Computed values

When HfCuSiAs (P4/nmm) is calculated with LDA, the D(E) averaged from about 0.2 eV below to about 0.2 eV above EF is 0.175 states/eV per atom. We ran vdW-DF-C09 on the Ta-Mn-Ni-Rh compound TaMnNi5Rh (Pmmm) (-0.8% uniaxial strain parallel to [010]) and found that its D(E) averaged from about 0.2 eV below to about 0.2 eV above EF is 0.814 states/eV per atom, its spin polarisation in the vicinity of the Fermi level is 2.98 % and its maximum spin magnetic moment on a single atom is 3.275 μ_B. We ran vdW-DF2 on GaGeSb (P-3m1) and found that its D(E) averaged from about 0.2 eV below to about 0.2 eV above EF is 0.161 states/eV per atom. We ran MS-B86bl on the V-Rh-Pt compound V2Rh3Pt (Cmmm) ([010], [001] shear strain component = +3%) and found that its D(E) averaged from about 0.2 eV below to about 0.2 eV above EF is 0.922 states/eV per atom. When LiO3 (Imm2) (+3.6% shear strain between [010] and [100]) is calculated with MS2, the D(E) averaged from about 0.2 eV below to about 0.2 eV above EF is 0.192 states/eV per atom and the ⟨vF⟩ is 3.475 10⁵ m/s. When VTi2Si2C5 (P3m1) (+3% biaxial strain parallel to (11-20)) is calculated with HSE06 (remark: doubtful: the cells may be in different spin or electronic states, so their differences needn't come from the stated change), the D(E) averaged from about 0.2 eV below to about 0.2 eV above EF is 0.089 states/eV per atom, the spin polarisation in the vicinity of the Fermi level is 98.99 %, the maximum spin magnetic moment on a single atom is 0.928 μ_B, the elastic strain energy is 12.36 meV/atom and the mean in-plane stress (negative in compression) is 9.683 GPa. When zirconium oxide (Zr3O) (P6322) is calculated with MS1, the D(E) averaged from about 0.2 eV below to about 0.2 eV above EF is 0.673 states/eV per atom. We ran LDA on zinc nitride (Zn6N) (P-31m) and found that its D(E) averaged from about 0.2 eV below to about 0.2 eV above EF is 0.289 states/eV per atom. When η-AuSn4 (Ccce) ([100], [010] shear strain component = +6.75%) is calculated with SOGGA, the D(E) averaged from about 0.2 eV below to about 0.2 eV above EF is 0.436 states/eV per atom. When Hf5Al2C3 (R-3m) is calculated with r2SCAN, the D(E) averaged from about 0.2 eV below to about 0.2 eV above EF is 0.224 states/eV per atom. We ran PBEsol on the Ti-Ga compound TiGa7 (Fm-3m) and found that its D(E) averaged from about 0.2 eV below to about 0.2 eV above EF is 0.528 states/eV per atom. We ran mBEEF on Sn2Si4GeC (Pm) ([001], [010] shear strain component = +3.38%) and found that its D(E) averaged from about 0.2 eV below to about 0.2 eV above EF is 0.070 states/eV per atom. When Ag2HgSiSe3Te (Cm) (+0.75% biaxial strain parallel to (010)) is calculated with PBEsol, the D(E) averaged from about 0.2 eV below to about 0.2 eV above EF is 0.065 states/eV per atom, the elastic strain energy is 0.664 meV/atom and the mean in-plane stress (negative in compression) is 0.556 GPa. When Hg2Ga2S3Te (Pm) is calculated with HSE06, the D(E) averaged from about 0.2 eV below to about 0.2 eV above EF is 0.090 states/eV per atom. We ran PBEsol on tungsten iron germanide (W4Fe5Ge) (P4/mmm) and found that its D(E) averaged from about 0.2 eV below to about 0.2 eV above EF is 0.865 states/eV per atom, its spin polarisation in the vicinity of the Fermi level is 50.06 % and its maximum spin magnetic moment on a single atom is 1.727 μ_B. When the Ti-Ru-Cu compound Ti3Ru2Cu (P-3m1) (with the lattice vectors of Ti3Co2Cu) is calculated with r2SCAN, the D(E) averaged from about 0.2 eV below to about 0.2 eV above EF is 0.524 states/eV per atom.